[RPBE] MnCo5Pt4 (space group P21/m), (010) surface, slab: large: oxygen adsorption energy calculated with the RPBE functional = 0.42 eV
[RPBE] Ce2Ni4Al3 (space group Cmce), (021) surface: oxygen adsorption energy calculated with the RPBE functional = -2.08 eV, carbon adsorption energy calculated with the RPBE functional = 1.92 eV, RPBE adsorption energy of C relative to that of O = 4.01 eV
[RPBE] Ta3Au4 (space group P4/nmm), (001) surface: oxygen adsorption energy calculated with the RPBE functional = 2.39 eV
[RPBE] Ba2Pd6Si (space group R-3m), (10-11) surface: oxygen adsorption energy calculated with the RPBE functional = 0.29 eV, CO adsorption energy (RPBE) = -1.50 eV, RPBE adsorption energy of O relative to that of CO = 1.79 eV
[RPBE] Co3NaO6 (0 0 1) surface (space group Cmcm, No. 63) (remark: relaxed again to a volume 8% larger than its try's): oxygen adsorption energy calculated with the RPBE functional = 3.22 eV
[RPBE] Pd6SnY (1 1 1) surface (space group Fm-3m, No. 225) (remark: relaxed again to a volume 11% larger than its try's): oxygen adsorption energy calculated with the RPBE functional = 0.36 eV, CO adsorption energy (RPBE) = -1.40 eV, RPBE adsorption energy of O relative to that of CO = 1.77 eV
[RPBE] hexagonal ReB2 (space group P63/mmc), (10-10) surface: oxygen adsorption energy calculated with the RPBE functional = -0.41 eV
[RPBE] InNa2Pd2 (1 0 0) surface (space group Immm, No. 71) (remark: relaxed again to a volume 12% larger than its try's): oxygen adsorption energy calculated with the RPBE functional = 0.76 eV, CO adsorption energy (RPBE) = -1.11 eV, RPBE adsorption energy of O relative to that of CO = 1.87 eV